Computed values

At the r2SCAN+rVV10 level, PbY3Mn4Te20 (Pmm2) shows a magnetic moment per atom of 0.0 μ_B/atom. At the r²SCAN level, CaZnSbBr (P-3m1) shows a magnetic moment per atom of 0.0 μ_B/atom. At the r²SCAN level, In(TeO<sub>3</sub>)F (P2<sub>1</sub>/c) shows a magnetic moment per atom of 0.0 μ_B/atom. At the PBEsol level, Sn<sub>4</sub>AsSe<sub>3</sub> (R-3m) shows a magnetic moment per atom of 0.0 μ_B/atom. At the r²SCAN level, mullite-type Bi<sub>2</sub>Al<sub>4</sub>O<sub>9</sub> shows a magnetic moment per atom of 0.0 μ_B/atom. At the r²SCAN level, Ba<sub>4</sub>MgGe<sub>2</sub>N<sub>6</sub> (Fddd) shows a magnetic moment per atom of 0.0 μ_B/atom. At the r2SCANh level, Ba<sub>3</sub>Ta<sub>2</sub>O<sub>5</sub>N<sub>2</sub> (Cmc2<sub>1</sub>) shows a magnetic moment per atom of 0.0 μ_B/atom. According to PBEsol, the Co-Ru-Ga compound Co<sub>3</sub>RuGa<sub>4</sub> (Im-3m) has a magnetic moment per atom of 0.0 μ_B/atom. At the r²SCAN level, the yttrium copper germanide Y<sub>2</sub>Cu<sub>2</sub>Ge<sub>3</sub> (Cmcm) shows a magnetic moment per atom of 0.0 μ_B/atom. According to r²SCAN, CaLaO(O<sub>2</sub>)F (Cm) has a magnetic moment per atom of 0.0 μ_B/atom. At the r²SCAN level, ordered MoGe<sub>0.5</sub>Si<sub>0.5</sub>As (Cm) shows a magnetic moment per atom of 0.0 μ_B/atom. According to r2SCAN+rVV10, CaPb3Se3S (Pm-3m) has a magnetic moment per atom of 0.0 μ_B/atom.